[LAK on r2SCAN geometries] Si3Ge (space group P-4m2) with 12.5% of the Ge atoms replaced by Ga (1.5×10²¹ cm⁻³), ordered alloy, periodic array of neutral dopants, at the undoped r2SCAN lattice, no spin-orbit coupling (remark: not checked against measurements): dopant scattering potential for holes (rms matrix element times cell volume, between states 0.81 Å⁻¹ apart and 0.34 eV from the band edge) = 95 eV Å³
[RPBE//r2SCAN+rVV10] Si(100)-(2×1), with one H on each dimer atom, etch step (*Si)2(*SiH)SnF + HF(g) → (*Si)(*SiH)SnF2 + *SiH (HF breaking the Sn-Si back bond; Sn in place of the reacting Si atom), 1.18 nm² cell (remark: not checked against measurements): adsorption energy before reaction (negative if bound) = -0.26 eV, reaction energy (from the separated reactants to the product) = 0.28 eV
[transition-state theory on rev-vdW-DF2//r2SCAN+rVV10] methylated a-SiO2 (SiOCH model) with 2.8 Si-CH3 and 1.4 OH per nm², reaction O-H* + Si3H8 → O-SiH2(SiH3)* + SiH4, 1.45 nm² cell, gas at 10 Pa (remark: this method missed its lab check on sticking probabilities; one patch of a glass that a learned potential made; the slab may have a lower form; with estimated vibrations): log10 of the net rate per site in s⁻¹, ignoring competing reactions (150 °C) = -15.4, log10 of the net rate per site in s⁻¹, ignoring competing reactions (250 °C) = -12.5, log10 of the net rate per site in s⁻¹, ignoring competing reactions (350 °C) = -10.6, log10 of the net rate per site in s⁻¹, ignoring competing reactions (450 °C) = -9.2
[r2SCAN on r2SCAN+rVV10 geometries] hydroxylated monoclinic HfO2 (-111) facet with 2.3 terminal OH and 2.3 μ-OH groups per nm², Si atom (in SiH3; bonded to 3 H, and to 2 O of the surface) of reacted SiH3Cl (split into SiH3 (on Hf and O) and Cl (on Hf)), coverage 0.76 per nm² (remark: other products may be lower): Bader charge of Si (ground state) = 2.88 e, Bader charge of Si (with the core hole, counting its charge) = 2.30 e, adsorbate's gain of Bader electrons with the core hole (which overstates the charge transfer) = 0.43